HSE06 run on VBaO3 (#65) finished: density of electronic states g(E) within roughly 0.4 eV on either side of the Fermi level = 0.295 states/eV per atom
HISS run on Co6USc3Ge2 (#156), +3% (0001) biaxial strain, out-of-plane dimension fixed finished: density of electronic states g(E) within roughly 0.4 eV on either side of the Fermi level = 0.458 states/eV per atom, strain energy E_s = 21.09 meV/atom, average in-plane stress (tensile positive) = 8.278 GPa
r²SCAN run on Ta5NbS8 (Pm), at 1.5 GPa finished: density of electronic states g(E) within roughly 0.4 eV on either side of the Fermi level = 0.373 states/eV per atom
HSE06 run on PbSi9C2 (P3m1) finished: density of electronic states g(E) within roughly 0.4 eV on either side of the Fermi level = 0.088 states/eV per atom
GGA-PBEsol run on Al6N3P2As (Pmm2), at 4 GPa finished: density of electronic states g(E) within roughly 0.4 eV on either side of the Fermi level = 0.151 states/eV per atom
LAK run on Cu4Al (P213), +3% biaxial strain in the (001) plane, other dimensions held (remark: doubtful) finished: density of electronic states g(E) within roughly 0.4 eV on either side of the Fermi level = 0.279 states/eV per atom
HSE06 run on HfPd6Al (Amm2) finished: density of electronic states g(E) within roughly 0.4 eV on either side of the Fermi level = 0.237 states/eV per atom
GGA-PBEsol run on Y6Cu2ZnAg3 (I4mm) finished: density of electronic states g(E) within roughly 0.4 eV on either side of the Fermi level = 0.827 states/eV per atom, Hill shear modulus = 33.26 GPa, VRH Young's modulus = 86.94 GPa, elastic constant C11 = 122.7 GPa, elastic constant C12 = 42.62 GPa, elastic constant C13 = 58.96 GPa